First-principles data

lead titanium oxide (Pb$_3$TiO$_6$) (Cmc2$_1$) / DFT (r2SCAN) / m$_e$*: 0.79 m0
Sc5AsSe5 (C2/m) / DFT (r2SCAN) / single-crystal elastic constant C11: 143 GPa / single-crystal elastic constant C12: 28.3 GPa / single-crystal elastic constant C13: 42.0 GPa / single-crystal elastic constant C22: 184 GPa / single-crystal elastic constant C23: 28.3 GPa / single-crystal elastic constant C33: 149 GPa
TiTa$_4$W$_3$ intermetallic (Pmmm) / DFT (r2SCAN) / abs. cross section per particle volume (small sphere in water, 400–700 nm): 14 μm²/μm³ / abs. cross section per particle volume (small sphere in water, 700–1350 nm): 4.6 μm²/μm³
MgZnIn2F6 (Fm-3m) / r2SCAN shifted to the HSE06 gap / photon energy hν at the 10 per micron onset of direct absorption: 3.98 eV / α$_{dir}$(589 nm): 0.00 per μm / ideal solar conversion efficiency of a 0.5 micron thick PV cell without phonon-assisted absorption: 0.1 %
BaPuV2O8 (#12) / r2SCAN+U / absolute value of the spin moment μ$_S$ at the Pu site (SOC included): 3.35 μ_B / net spin magnetisation including spin-orbit coupling: 3.84 μB per formula unit
Mg6ZrS8 (Fm-3m) / r2SCAN + SOC / spin-orbit split-off energy: 0.10 eV / SOC-induced valence-band spin splitting: 0.00 meV / linear-in-k valence-band spin-splitting parameter: 0.00 eV Å / spin-orbit-induced spin splitting in the conduction band: 0.00 meV / conduction band spin splitting parameter α$_c$: 0.00 eV Å
holmium palladium arsenide (HoPdAs) (Pnma) / DFT (r2SCAN) / abs. cross section per particle volume (small sphere in water, 400–700 nm): 10 μm²/μm³ / abs. cross section per particle volume (small sphere in water, 700–1350 nm): 2.7 μm²/μm³
NdGa3(BO3)4 (R32) / DFT (r2SCAN) / B 2p orbital occupancy per atom: 1.0 / occupied B 2p band centre relative to the VBM: -4.55 eV / O 2p orbital occupancy per atom: 4.9 / occupied O 2p band centre relative to the VBM: -2.90 eV